| formula | case | theory | remark | result |
|---|---|---|---|---|
| amorphous In-Zn oxide (In:Zn = 2:1) | O atom (bonded to 4 In at 2.06 to 2.34 Å), defect-free, quenched sample 7 | HSE06 on r²SCAN geometries | such values missed their lab check; a learned potential made the glass; the sign means little, as η is near 1 | ¹⁷O quadrupole coupling constant (C_Q) -2.35 MHz |
| amorphous In-Ga-Zn oxide (In:Ga:Zn = 1:1:4) | O atom (bonded to 1 In, 1 Ga and 2 Zn; 2.93 Å from the defect) at interstitial H (charge +1; as a hydroxyl; nearest metals Zn at 2.3 Å, Ga at 2.4 Å, Zn at 2.5 Å, Ga at 2.6 Å and Zn at 3.1 Å) | HSE06 on r²SCAN geometries | such values missed their lab check; a learned potential made the glass; includes a lasting rearrangement of the glass | ¹⁷O quadrupole coupling constant (C_Q) 2.00 MHz |
| a-Ga-Zn-O (cation ratio Ga:Zn = 5:1) | O atom (neighbours Ga at 1.84 Å (which has 4 O), Ga at 2.01 Å (4 O), Zn at 2.05 Å (5 O), Ga at 2.23 Å (5 O); 2.58 Å from the defect) at an O vacancy (charge +2; the missing O was bonded to 3 Ga; nearest metals Ga at 2.1 Å, Ga at 2.6 Å, Ga at 2.7 Å, Ga at 2.9 Å and Ga at 3.8 Å) | DFT (r2SCAN) | such values missed their lab check; a learned potential made the glass; includes a lasting rearrangement of the glass | ¹⁷O quadrupole coupling constant (C_Q) 2.42 MHz; EFG asymmetry parameter η 0.77 |
| a-Ga-Zn-O (cation ratio Ga:Zn = 1:5) | O atom (bonded to 4 Zn; 3.58 Å from the defect) at interstitial H (charge -1; as a hydroxyl; nearest metals Zn at 2.4 Å, Zn at 2.5 Å, Zn at 2.5 Å, Zn at 2.8 Å and Zn at 3.1 Å) | HSE06 on r²SCAN geometries | such values missed their lab check; a learned potential made the glass; it may ionize in a larger cell; metals trap two of the electrons, and in HSE06 such forms are almost never as stable as charge +1 | ¹⁷O quadrupole coupling constant (C_Q) 2.19 MHz |
| amorphous In-Zn oxide (In:Zn = 1:5) | O atom (bonded to 1 In and 4 Zn; to 4 Zn without the defect; 3.75 Å from the defect) at an O vacancy holding two H (charge +2; as one H on metal and a hydroxyl; the missing O was bonded to 2 In and 2 Zn; nearest metals Zn at 1.8 Å, In at 2.4 Å, In at 2.4 Å, Zn at 2.8 Å and Zn at 3.6 Å) | DFT (r2SCAN) | such values missed their lab check; a learned potential made the glass | ¹⁷O quadrupole coupling constant (C_Q) 2.72 MHz; EFG asymmetry parameter η 0.23 |
| a-In–Ga–Zn–O with cation ratio In:Ga:Zn = 3:2:1 | O atom (bonded to 2 In and 1 Zn at 1.93 to 2.14 Å), pristine structure from quench run 8 | DFT (r2SCAN) | such values missed their lab check; a learned potential made the glass | ¹⁷O quadrupole coupling constant (C_Q) 3.91 MHz; EFG asymmetry parameter η 0.69 |
| a-In–Ga–Zn–O with cation ratio In:Ga:Zn = 5:1:6 | O atom (bonded to 1 In, 1 Ga and 2 Zn; 3.81 Å from the defect) at interstitial H (charge +1; as a hydroxyl; nearest metals In at 2.5 Å, In at 2.6 Å, In at 2.7 Å, Ga at 2.7 Å and Zn at 3.0 Å) | DFT (r2SCAN) | such values missed their lab check; a learned potential made the glass | ¹⁷O quadrupole coupling constant (C_Q) 1.95 MHz; EFG asymmetry parameter η 0.33 |
| a-In–Ga–Zn–O with cation ratio In:Ga:Zn = 1:2:1 | O atom (bonded to 2 In and 2 Zn; 2.98 Å from the defect) at an O vacancy holding two H (charge +2; as one H on metal and a hydroxyl; the missing O was bonded to 2 Ga and 1 Zn; nearest metals Ga at 1.7 Å, Zn at 2.1 Å, Ga at 2.9 Å, Ga at 3.1 Å and Zn at 3.3 Å) | DFT (r2SCAN) | such values missed their lab check; a learned potential made the glass; includes a lasting rearrangement of the glass | ¹⁷O quadrupole coupling constant (C_Q) 1.83 MHz; EFG asymmetry parameter η 0.73 |
| a-In–Ga–Zn–O with cation ratio In:Ga:Zn = 2:3:1 | O atom (bonded to 1 In and 2 Ga; 3.69 Å from the defect) at an O vacancy holding one H (charge +1; as H on metal; the missing O was bonded to 2 In, 1 Ga and 1 Zn; nearest metals Ga at 2.1 Å, In at 2.2 Å, Zn at 2.3 Å, In at 2.9 Å and Ga at 3.5 Å) | HSE06 on r²SCAN geometries | such values missed their lab check; a learned potential made the glass | ¹⁷O quadrupole coupling constant (C_Q) 5.41 MHz |
| a-In-Ga-O (cation ratio In:Ga = 1:5) | O atom (bonded to 3 Ga; 2.87 Å from the defect) at an O vacancy holding one H (charge -1; as H on metal; the missing O was bonded to 1 In and 2 Ga; nearest metals Ga at 1.8 Å, In at 2.1 Å, Ga at 2.1 Å, Ga at 3.4 Å and Ga at 3.6 Å) | DFT (r2SCAN) | such values missed their lab check; a learned potential made the glass; metals trap two of the electrons, and in HSE06 such forms are almost never as stable as charge +1 | ¹⁷O quadrupole coupling constant (C_Q) 5.59 MHz; EFG asymmetry parameter η 0.30 |
| a-In–Ga–Zn–O with cation ratio In:Ga:Zn = 3:1:1 | O atom (bonded to 1 In and 2 Ga; 2.30 Å from the defect) at interstitial H (charge -1; as a hydroxyl; nearest metals Ga at 2.4 Å, In at 2.5 Å, In at 2.6 Å, Ga at 2.9 Å and In at 3.1 Å) | HSE06 on r²SCAN geometries | such values missed their lab check; a learned potential made the glass; it may ionize in a larger cell; metals trap two of the electrons, and in HSE06 such forms are almost never as stable as charge +1; includes a lasting rearrangement of the glass | ¹⁷O quadrupole coupling constant (C_Q) 6.50 MHz |
| a-In–Ga–Zn–O with cation ratio In:Ga:Zn = 2:1:3 | O atom (neighbours Zn at 2.04 Å (which has 4 O), In at 2.19 Å (5 O), In at 2.22 Å (5 O), Zn at 2.27 Å (4 O); 3.88 Å from the defect) at interstitial H (charge -1; as H on metal; nearest metals In at 1.9 Å, In at 2.0 Å, In at 3.0 Å, Zn at 3.5 Å and Zn at 3.6 Å) | DFT (r2SCAN) | such values missed their lab check; a learned potential made the glass; usually not the lowest form at this charge; includes a lasting rearrangement of the glass | ¹⁷O quadrupole coupling constant (C_Q) 2.98 MHz; EFG asymmetry parameter η 0.70 |
| a-In-Ga-O (cation ratio In:Ga = 1:1) | O atom (bonded to 2 In and 1 Ga at 1.80 to 2.10 Å), pristine structure from quench run 6 | HSE06 on r²SCAN geometries | such values missed their lab check; a learned potential made the glass | ¹⁷O quadrupole coupling constant (C_Q) 3.96 MHz |
| a-Ga-Zn-O (cation ratio Ga:Zn = 1:2) | O atom (bonded to 4 Zn at 1.90 to 2.03 Å), pristine structure from quench run 4 | HSE06 on r²SCAN geometries | such values missed their lab check; a learned potential made the glass; the sign means little, as η is near 1 | ¹⁷O quadrupole coupling constant (C_Q) -2.29 MHz |
| a-In–Ga–Zn–O with cation ratio In:Ga:Zn = 1:3:6 | O atom (bonded to 1 In, 1 Ga and 2 Zn; 3.15 Å from the defect) at interstitial H (charge -1; as H on metal; nearest metals Zn at 1.7 Å, Zn at 1.8 Å, Zn at 1.9 Å, Zn at 2.4 Å and Ga at 3.1 Å) | HSE06 on r²SCAN geometries | such values missed their lab check; a learned potential made the glass; usually not the lowest form at this charge; includes a lasting rearrangement of the glass | ¹⁷O quadrupole coupling constant (C_Q) -2.47 MHz |
| a-In2O3 | O atom (bonded to 3 In; 3.31 Å from the defect) at interstitial H (charge -1; as H on metal; nearest metals In at 1.9 Å, In at 2.8 Å, In at 2.8 Å, In at 3.1 Å and In at 3.5 Å) | LAK on r²SCAN geometries | such values missed their lab check; a learned potential made the glass; usually not the lowest form at this charge | ¹⁷O quadrupole coupling constant (C_Q) 3.10 MHz |
| a-Ga2O3 | O atom (bonded to 3 Ga; 3.29 Å from the defect) at an O vacancy holding one H (charge -1; as H on metal; the missing O was bonded to 3 Ga; nearest metals Ga at 1.4 Å, Ga at 1.7 Å, Ga at 2.1 Å, Ga at 3.1 Å and Ga at 3.5 Å) | DFT (r2SCAN) | such values missed their lab check; a learned potential made the glass; metals trap two of the electrons | ¹⁷O quadrupole coupling constant (C_Q) 5.15 MHz; EFG asymmetry parameter η 0.54 |
| a-In-Ga-O (cation ratio In:Ga = 3:1) | O atom (bonded to 4 In; 2.58 Å from the defect) at an O vacancy with one H 3.7 Å away (charge -1; as H on metal; the missing O was bonded to 2 In and 1 Ga; the metals nearest to the vacant site are In at 2.0 Å, In at 2.0 Å, In at 3.4 Å, In at 3.4 Å and In at 3.5 Å) | DFT (r2SCAN) | such values missed their lab check; a learned potential made the glass; metals trap two of the electrons, and in HSE06 such forms are almost never as stable as charge +1 | ¹⁷O quadrupole coupling constant (C_Q) -1.92 MHz; EFG asymmetry parameter η 0.54 |
| a-In-Zn-O (cation ratio In:Zn = 5:1) | O atom (bonded to 4 In; 2.94 Å from the defect) at interstitial H (charge -1; as H on metal; nearest metals In at 1.8 Å, In at 1.9 Å, In at 2.1 Å, Zn at 3.1 Å and In at 3.4 Å) | HSE06 on r²SCAN geometries | such values missed their lab check; a learned potential made the glass; the structure isn't a minimum in HSE06; usually not the lowest form at this charge; the sign means little, as η is near 1 | ¹⁷O quadrupole coupling constant (C_Q) -2.62 MHz |
| a-In-Zn-O (cation ratio In:Zn = 1:2) | O atom (bonded to 1 In and 3 Zn; 3.29 Å from the defect) at an O vacancy with one H 2.9 Å away (charge -1; as H on metal; the missing O was bonded to 4 Zn; the metals nearest to the vacant site are Zn at 1.5 Å, Zn at 1.6 Å, Zn at 1.8 Å, Zn at 2.3 Å and Zn at 3.2 Å) | DFT (r2SCAN) | such values missed their lab check; a learned potential made the glass; it may ionize in a larger cell; metals trap two of the electrons, and in HSE06 such forms are almost never as stable as charge +1 | ¹⁷O quadrupole coupling constant (C_Q) 3.23 MHz; EFG asymmetry parameter η 0.65 |
| a-In–Ga–Zn–O with cation ratio In:Ga:Zn = 4:1:1 | O atom (bonded to 3 In and 1 Ga; 3.62 Å from the defect) at an O vacancy (charge 0; the missing O was bonded to 3 In and 1 Zn; nearest metals In at 1.9 Å, In at 2.2 Å, Zn at 2.5 Å, In at 2.6 Å and Ga at 3.2 Å) | DFT (r2SCAN) | such values missed their lab check; a learned potential made the glass | ¹⁷O quadrupole coupling constant (C_Q) 2.67 MHz; EFG asymmetry parameter η 0.23 |
| a-In-Zn-O (cation ratio In:Zn = 1:1) | O atom (bonded to 2 In and 2 Zn; 2.60 Å from the defect) at an O vacancy (charge +2; the missing O was bonded to 3 In and 1 Zn; nearest metals Zn at 1.8 Å, In at 2.5 Å, In at 2.7 Å, In at 2.7 Å and Zn at 3.0 Å) | LAK on r²SCAN geometries | such values missed their lab check; a learned potential made the glass; includes a lasting rearrangement of the glass | ¹⁷O quadrupole coupling constant (C_Q) -1.64 MHz |
| amorphous InGaZnO4 (cooled at 270 K/ps) | O atom (bonded to 1 Ga and 3 Zn; 2.89 Å from the defect) at an O vacancy (charge +2; the missing O was bonded to 1 In, 1 Ga and 1 Zn; nearest metals Zn at 1.9 Å, In at 2.2 Å, Zn at 2.5 Å, Ga at 3.1 Å and Zn at 3.4 Å) | DFT (r2SCAN) | such values missed their lab check; a learned potential made the glass; includes a lasting rearrangement of the glass | ¹⁷O quadrupole coupling constant (C_Q) 1.97 MHz; EFG asymmetry parameter η 0.47 |
| a-In–Ga–Zn–O with cation ratio In:Ga:Zn = 10:1:1 | O atom (bonded to 2 In and 1 Ga at 1.93 to 2.13 Å), pristine structure from quench run 5 | DFT (r2SCAN) | such values missed their lab check; a learned potential made the glass | ¹⁷O quadrupole coupling constant (C_Q) -4.18 MHz; EFG asymmetry parameter η 0.22 |